First-principles data

a-InGaZnO4, Ga atom (bonded to 5 O; to 4 O without the defect; 3.48 Å from the defect) at an O vacancy (charge +2; the missing O was bonded to 1 In and 3 Zn; nearest metals Zn at 2.0 Å, In at 2.2 Å, Zn at 2.4 Å, Zn at 2.7 Å and Zn at 3.3 Å) | r2SCAN meta-GGA (remark: such values missed their lab check; a learned potential made the glass; includes a lasting rearrangement of the glass; the sign means little, as η is near 1) | C_Q(⁷¹Ga) -15.9 MHz | asymmetry η_Q of the quadrupole coupling tensor 0.91
silanol-terminated SiO2(101) in the α-cristobalite structure, α_OH = 4.9 OH/nm² (single silanols only), reaction O-Mo(NtBu)2(NMe2)* + H2O → O-Mo(NtBu)2(OH)* + HNMe2 (co-reactant's ligand exchange; following O-H* + Mo(NtBu)2(NMe2)2 → O-Mo(NtBu)2(NMe2)* + HNMe2; the grafted Mo is bonded to one O of the surface), 1.63 nm² cell | transition-state theory on r2SCAN+rVV10 (remark: this method missed its lab check on barriers; the products lie above the transition state) | base-10 logarithm of the per-site rate (s⁻¹, per free site) of barrier crossing from the gas at 1 Torr and 200 °C 4.3 | base-10 logarithm of the per-site rate (s⁻¹, per free site) of barrier crossing from the gas at 1 Torr and 300 °C 3.7 | base-10 logarithm of the per-site rate (s⁻¹, per free site) of barrier crossing from the gas at 1 Torr and 400 °C 3.4 | log k (base 10, s⁻¹) referenced to the adsorbed state, T = 100 °C 6.8 | log k (base 10, s⁻¹) referenced to the adsorbed state, T = 200 °C 7.9 | log k (base 10, s⁻¹) referenced to the adsorbed state, T = 300 °C 8.6